First-principles data

- TiFeNiGa in F4̄3m: mBEEF (remark: not the ground state) E_form -0.5 eV/atom
- NbWSe4 in Cm, on the lattice of NbWS4: DFT (LDA) calculated bandgap 0.0 eV
- Pt₂PdSe₆ in P3̄1m, P-31m order with 67% unlike pairs: rVV10 density of electronic states g(E) within roughly 0.4 eV on either side of the Fermi level 0.337 states/eV per atom
- FeCo₃Pt in P2₁/m, +1.5% biaxial strain in the (001) plane: HISS (remark: doubtful: the cells may be in different spin or electronic states, so their differences needn't come from the stated change) density of electronic states g(E) within roughly 0.2 eV on either side of the Fermi level 0.219 states/eV per atom, spin polarization near the Fermi level -21.45 %, largest atomic spin magnetic moment 3.359 μB